Simulation summary

Fe6Co5Ni in P-3m1, (10-10) surface, 3.4 Å film
functional: PBEsol+SOC
work function φ: 4.37 eV

SrPd2Sb2, (100) slab, t ≈ 14 Å, outermost Pd atoms replaced with Cu
functional: HISS
work function φ: 4.15 eV